Simulation summary

Within PBEsol, a neutral H interstitial (H_i) in Zr2Cu2Ga3 [P2_1/m, monoclinic] (28 atoms per supercell, pure elements as reference) is found to have a defect formation enthalpy ΔHf of -0.25 eV. ordered Hf0.5Ti0.5Te [P-62m, hexagonal] was studied in PBEsol, where its volume per atom equals 21.7 Å³/atom.